With B3LYP-D4/C-PCM with 12 explicit outer waters, we obtain for [MoF5(OH)]2- (solvent: water) (octahedrally coordinated, triplet spin state) a ⟨d(Mo–F)⟩ of 1.999 angstrom, an average Mo–OH bond length of 1.931 angstrom, a number of hydrogen bonds accepted from the solute by outer-shell water molecules of 1 and a number of hydrogen bonds accepted from outer-sphere water molecules of 8.

Calculations on [MoF5(H2O)]2- (solvent: water) (quartet state, octahedral geometry) with B3LYP-D4/C-PCM with 12 explicit outer waters yield a ⟨d(Mo–F)⟩ of 2.068 angstrom, a mean Mo–O(H2O) bond length of 2.162 angstrom, a number of hydrogen bonds accepted from the solute by outer-shell water molecules of 2 and a number of hydrogen bonds accepted from outer-sphere water molecules of 7.

With B3LYP-D4/C-PCM with 12 explicit outer waters, we obtain for [MoO2F3(OH)]3− in water (spin-1/2 octahedral complex) a ⟨d(Mo–F)⟩ of 2.108 angstrom, a ⟨r(Mo–O_oxo)⟩ of 1.778 angstrom, an average Mo–OH bond length of 2.027 angstrom, a number of hydrogen bonds accepted from the solute by outer-shell water molecules of 0.00 and a number of hydrogen bonds accepted from outer-sphere water molecules of 12.

With B3LYP-D4/C-PCM with 12 explicit outer waters, we obtain for aqueous [MoOF(OH)4]²⁻ (octahedral, doublet) a ⟨d(Mo–F)⟩ of 2.202 angstrom, a ⟨r(Mo–O_oxo)⟩ of 1.705 angstrom, an average Mo–OH bond length of 2.022 angstrom, a number of hydrogen bonds accepted from the solute by outer-shell water molecules of 3 and a number of hydrogen bonds accepted from outer-sphere water molecules of 9.